DFT (PBEsol) predicts that ordered Sr0.5Ca0.5CuAs in #164 has a softest optical mode frequency at q = 0 (negative if unstable) of 82.09 1/cm.
HSE06+D3 predicts that Sb2S3 in #2 has a calculated band gap of 2.61 eV. Experiment gives Sb2S3 (stibnite, Pnma) a band gap of 1.72 eV.